DFT results

r²SCAN run on SrGa4O7 [C2/c], (31-1) surface finished: surface energy = 1.10 J/m2